PbKAs in P6_3mc, No. 186 by r²SCAN+SOC => spin-splitting energy ΔE (VB) 130 meV, energy separation of the spin-split conduction bands 280 meV, conduction band spin splitting parameter αc 2.3 eV Å
SnBa2S4 in Ama2, No. 40 by r²SCAN+rVV10 shifted to the HSE06 gap => na(589 nm) 2.31, refractive index at 589 nm for light polarized along b 2.26, refractive index for 589 nm light polarised parallel to the c-axis 2.34
C6H9IS3 in P-1, No. 2 by r²SCAN+rVV10 shifted to the HSE06 gap => 589 nm refractive index along an indicatrix axis inclined at 27° to b 1.72, n(589 nm) at 46° from the a axis 2.03, principal index of refraction at λ = 589 nm with vibration direction 44° from c 2.07
Mg3Rh3Sb in R-3m by r²SCAN => electric field gradient Vzz at Mg 2.40 ×10²¹ V/m², asymmetry parameter of the electric field gradient at Mg 0.44, absolute value of eQV_zz/h at the magnesium nucleus 11.6 MHz, highest ν_NQR(Mg) 3.35 MHz, electric field gradient Vzz at Rh 3.19 ×10²¹ V/m², asymmetry parameter of the electric field gradient at Rh 0.89
K3Rb2O3 in Cm, No. 8 by HSE => theoretical band-gap energy 0.00 eV
NiAs-type PtBi in P63/mmc by r²SCAN => ε2^inter(0.5 eV) 42, ε2^inter(0.75 eV) 39, ε2^inter(1 eV) 34, ε2^inter(1.25 eV) 30, ε2^inter(1.5 eV) 25, ε2^inter(2 eV) 21
NH4EuS2O8 in P2_1/c, No. 14 by r²SCAN+rVV10 => energy above the convex hull 0.0 meV per atom, cohesive energy (E_coh) 4.45 eV/atom, mass density 3.66 g/cc
Mg2ScLa8 in C2/m, No. 12 by r²SCAN => ρλ product along the least favorable axis 29.7 ×10⁻¹⁶ Ω m², transport spin polarization -5 %
Pt2PdRu in P4/mmm, No. 123 by r²SCAN => E_form -0.03 eV/atom
Ag8Cu4La in I4/mmm, No. 139 by r²SCAN => ε2^inter(0.5 eV) 132, ε2^inter(0.75 eV) 93, ε2^inter(1 eV) 55, ε2^inter(1.25 eV) 30, ε2^inter(1.5 eV) 18, ε2^inter(2 eV) 8.4
ordered La3In0.5Ga0.5 in P4/mmm, No. 123 by r²SCAN => average Bader charge of La 0.56 e, average Bader charge of In -1.71 e, average Bader charge of Ga -1.68 e
Na3PaU2N6 in C2/m by r²SCAN => average electron effective mass 6.40 m₀